Simulation summary

SrCaPt6Ga4 (P6/mmm, #191) | HSE | calculated bandgap 0.0 eV